First-principles data

lithium hexafluoroplatinate(IV) (space group P42/mnm, tetragonal) / PW91 (remark: doubtful) / CBM effective mass: 2.20 m0
stannous sulfide, two-dimensional structure / PET-OMat-S (machine-learned potential) / lowest Γ-point phonon frequency excluding acoustic modes (imaginary reported as negative): 52.19 cm-1
Cu3Ni3In2Sb2 (space group Pmm2) / PET-MAD-S 1.6 (machine-learned potential) / mean atomic volume: 16.2 Å3/atom
macedonite (lead(II) titanate) / PBE / mean high-frequency relative permittivity: 7.021 / mean long-wavelength refractive index: 2.650 / birefringence (ne − no): -0.106; vs measured: electronic permittivity = 7 (300 K), refractive index = 2.668 (ceramic, at 633 nm)
Re2VS4Se2, sheet / rev-vdW-DF2 / DOS within ~0.2 eV of EF: 0.388 states/eV per atom
Sc2Nb2AuCu (space group Cm, monoclinic), ε_biax = +0.75% in the (001) plane / PBEsol (remark: doubtful: the average over energy may be far from the value at the Fermi level itself, and can even change the other way) / DOS within ~0.2 eV of EF: 0.651 states/eV per atom
lutetium orthotantalate (space group P-4m2, tetragonal), 9 GPa / PBE0@PBE / calculated lowest direct band-gap energy E_dir: 5.822 eV
W4VN5 (space group I4/m, tetragonal), 4.5 GPa / PBEsol / spin polarization near the Fermi level: 54.23 %